| Crystal | Space group | Case | Method | Remark | Result | experiment |
|---|---|---|---|---|---|---|
| Ni₇Ga (331) | Fm3̄m, No. 225 | - | r2SCAN | - | specific surface energy 2.2 J/m² | - |
| TiRu₄Ta₃O₁₆ | Pmm2, No. 25 | - | r2SCAN | - | crystal density 7.83 g/cm3; decomposition energy ΔE_d (compound minus competing phases) 35 meV per atom; crystal binding energy relative to isolated atoms 6.35 eV atom⁻¹; density of states at the Fermi level 0.07 per eV per atom | - |
| BiCu₃Mg₂O₆ | C2/m, No. 12 | - | HSE06 | - | theoretical direct gap E_g^dir 1.30 eV; theoretical energy gap including spin-orbit interaction 1.33 eV; crystal density 6.00 g/cm3; decomposition energy ΔE_d (compound minus competing phases) 89 meV per atom | - |
| SrCu2O2 | I41/amd | - | r2SCAN | - | OER overpotential 0.68 V; free energy change from *OH to *O 1.91 eV; ΔG(*OH) 0.14 eV; absolute difference between 1.6 eV and the free energy change of the OH-to-O step 0.31 eV | - |
| tetragonal LiYO2 | I41/amd | - | r2SCAN | - | crystal density 4.16 g/cm3; crystal binding energy relative to isolated atoms 5.99 eV atom⁻¹ | LiYO2 (phase not stated): density 4.12 g/cm³ |
| MgZnAs4 | F222 | (100) surface | r2SCAN | - | specific surface energy 0.6 J/m² | - |
| Na₅TaWSe₈ (112) | P4̄, No. 81 | - | r2SCAN+rVV10 | perhaps lowered by a distortion | specific surface energy 0.3 J/m² | - |
| RhAl₂Si | P6₃/mmc, No. 194 | - | r2SCAN | - | ΔH_f -0.4 eV atom⁻¹ | - |